1. orthorhombic Au2InGaS4 (gold indium gallium sulfide) (space group #17): r2SCAN (remark: doubtful: it includes the strain energy of another functional's geometry) formation energy -0.42 eV atom⁻¹
2. trigonal Sr-Mg-Zn-Ga compound SrMgZn2Ga2 (space group #164): PET-OMat-S (machine-learned potential) K0 44 GPa
3. orthorhombic CsUAuSe3 (cesium uranium gold selenide) (space group #63): HSE06 (remark: doubtful: it includes the strain energy of another functional's geometry) formation energy -1.36 eV atom⁻¹
4. monoclinic C4H7N3S2 (space group #14): LDA (remark: doubtful: it includes the strain energy of another functional's geometry) formation energy -0.13 eV atom⁻¹
5. monoclinic Pb3ZrTiSnO9 (space group #8): r2SCAN V/N 13.7 Å³ per atom
6. orthorhombic Cu2HgSiSe2Te2 (space group #40): HSE06 (remark: doubtful: it includes the strain energy of another functional's geometry) formation energy -0.28 eV atom⁻¹
7. MgK2SiTeSe3 (space group Cm): PBEsol+SOC (remark: doubtful) mh* (harmonic average over directions) 0.610 m_e
8. Cu3VO4 (space group I-42m): r2SCAN formation energy -1.38 eV atom⁻¹
9. tetragonal Zr-Pd-Ga compound ZrPd5Ga (space group #123), +2% [001] uniaxial strain: HISS V/N 16.1 Å³ per atom
10. monoclinic ScHOSe (space group #11), lattice parameters set to LuHOSe values: SevenNet-0 (machine-learned potential) GH 19.73 GPa, VRH-averaged elastic modulus E 52.62 GPa, ν_VRH 0.334, isotropic aggregate VP 4.636 km/s, speed of sound (shear waves, polycrystal) 2.315 km/s, elastic-constant Debye temperature TD 307.5 K
11. trigonal Bi4Sb2Se3 (space group #164): LDA electron effective mass 0.07 m_e
12. trigonal Nb3Ru3Ge2Si (space group #157): PET-OMat-S (machine-learned potential) formation energy -0.50 eV atom⁻¹